Task: estimate the BEEF-vdW on rescaled rev-vdW-DF2 geometries result for N absorbed interstitially just under the Al-terminated (001) surface of CuAl₂ (θ phase) (least strongly bound atom of the N adlayer (9.6 nm⁻², 7 per cell), lowest-energy site at a depth of up to 2.15 Å, other adatoms remaining on the surface) (remark: the same calculation in rev-vdW-DF2 missed its lab check on pure metals; the layer reconstructs the surface, and other reconstructions may be lower; a whole plane shifted sideways, so it may depend on the slab's size; metastable, as a structure with another adatom moved lies lower; reference state: metastable, as a structure with another adatom moved lies lower).
Answer: relative energy vs. surface N -0.59 eV

Task: estimate the rev-vdW-DF2 result for Ir(111) with subsurface interstitial N (N coverage 10.3 atoms/nm² (6 per cell), most weakly bound atom at its most stable site 2.15–4.3 Å below the surface, the rest staying adsorbed) (remark: this method missed its lab check on pure metals; reference state: metastable, as a structure with two adatoms bonded lies lower).
Answer: relative energy vs. surface N 1.64 eV